Crystal, Symmetry, Functional, Volume [Å³ per atom]
YZn3N3, P63/mmc, SevenNet-0 (machine-learned potential), 12.9
CuAgN2C2O2, C2/m, LDA, 13.4